Calculations on 5-atom Cu cluster on H-passivated Si(111) with one H per surface Si atom (lowest form found, unreacted with the surface) with rev-vdW-DF2 (remark: the same calculation in r2SCAN+rVV10 missed its lab check; a larger cell may hold a lower, longer shape; rests on an intact structure that is metastable against reacting with the surface) yield an E$_{form}$ per atom (vs. bulk metal) of 1.40 eV, a cohesive energy per atom of the adsorbed cluster, including its bonding to the surface, vs. free atoms (positive = bound) of 2.20 eV and an energy cost of dividing into two surface-bound clusters with 3 and 2 atoms of 1.52 eV.
Calculations on cluster of 4 Ni atoms on freestanding single-layer MoS$_{2}$ with one S vacancy per 16 top-layer S sites (lowest form found, unreacted with the surface) with rev-vdW-DF2 (remark: the same calculation in r2SCAN+rVV10 missed its lab check) yield an E$_{form}$ per atom (vs. bulk metal) of 1.04 eV.